DFT results

Crystal	System	Theory	Remark	Result
gas-phase dissociation Se(SiMe3)Cl → Se(SiMe3) + Cl	-	ωB97M-V//ωB97X-D3(BJ)	not checked against measurements	BDE at 0 K 2.63 eV
pristine Cu2O(111)	ordered monolayer of the thiol C11H25NS (R-SH → RS* + H*, R = 11-aminoundecyl, H* on a surface anion), surface density 3.23 molecules per nm², 1 in each cell	r2SCAN+rVV10 on rev-vdW-DF2 geometries	this kind of calculation missed its lab check; such changes were mostly too negative; a non-stoichiometric surface may be more stable; includes a rearrangement of the surface	change in work function after coating, taken as the vacuum-level step with band bending neglected -1.11 eV
ZrO2:(La,Nb) in the polar Pca2₁ phase, on 3.12% and 3.12% of cation sites respectively	fully relaxed at zero stress, one Zr30LaNbO64 special quasirandom structure, uniform switching path that exchanges the polar and spacer layers	HSE06 on r2SCAN+rVV10 geometries	the band's highest image may be no saddle; another path to the same state is lower	calculated Eg (at the transition state) 5.18 eV
bare Ni(100) following sulfur adsorption, 1.0 × 10¹⁴ cm⁻² S added	surface area of 0.96 nm² per cell	r2SCAN+rVV10	-	average Bader charge on added S atoms coordinated to 4 Ni -0.60 e; mean S-Ni bond length for added S bonded to 4 Ni 2.193 Å